Formula & Symmetry & Method & Electronic mean free path ℓ at T = 300 K [nm] \\
\hline
LiAu2 & I4/mmm & phonons alone in PBEsol, at 300 K & 27.7 \\
Li4Mg2GaAl & P-4m2 & phonons alone in PBEsol, at 300 K & 14.2 \\
Pd2CuIn & P4/mmm & phonons alone in PBEsol, at 300 K & 27.9 \\
PdAg2Cd & I4/mmm & phonons alone in PBEsol, at 300 K & 33.4 \\